Calculated properties

A Si atom (bonded to 1 H at 1.46 Å and 3 O at 1.61 to 1.64 Å; bonded to the added H; 5.1 Å into the amorphous SiO2 from the interface at the Si face (0001) of 4H-SiC) at interstitial H (charge -1; 5.3 Å into the amorphous SiO2 from the interface at the Si face (0001) of 4H-SiC) in a stack of nitrided SiO₂ on the (0001) and (000-1) faces of 4H-SiC was studied in r2SCAN ΔSCF on HSE06 geometries (remark: atoms' shifts narrowly missed their lab check; one small model of the interface; atoms move off their sites; the frozen core made Si's shifts 12% too large in test molecules), where its Si 2p CLS vs. the same atom with the defect absent equals -1.61 eV.

Within r2SCAN ΔSCF on HSE06 geometries, a Si atom (bonded to 1 H at 1.46 Å and 3 O at 1.61 to 1.62 Å; 1.2 Å into the amorphous SiO2 from the interface) in a stack of structural model 2 of SiO₂ on (111)-oriented Si (remark: atoms' shifts narrowly missed their lab check; one small model of the interface; the frozen core made Si's shifts 12% too large in test molecules; includes this model's interface dipole) is found to have a Si 2p core-electron binding energy shift (ΔCEBE), with the average inside the silicon set to zero of 2.94 eV.

Within HSE06 ΔSCF on r2SCAN geometries, the Oᵢ–Se_Si complex in diamond cubic elemental silicon (charge +2, atom: Si with 1 O at 1.60 Å, 2 Si at 2.32 Å and 1 Se at 2.48 Å, 1.6 Å from the defect) (remark: such values missed their lab check; one k-point can split like atoms by about 0.3 eV; the frozen core may make Si's shifts 10 to 20% too large) is found to have a Si 2p binding energy shift with respect to the pristine bulk of 2.19 eV.

Within HSE06 ΔSCF, a Si atom (bonded to 1 O at 1.64 Å, 2 N at 1.73 to 1.76 Å and 1 Si at 2.52 Å; 1.4 Å from the defect's centre; 5.0 Å into the amorphous Si4O5N2 from the interface) at an O vacancy (charge 0; 4.8 Å into the amorphous Si4O5N2 from the interface) in a stack of Si(001)–Si₄O₅N₂ interface (remark: atoms' shifts narrowly missed their lab check; one small model of the interface; the frozen core made Si's shifts 12% too large in test molecules; includes this model's interface dipole) is found to have a Si 2p core-level shift relative to the mean binding energy inside defect-free Si of 2.64 eV.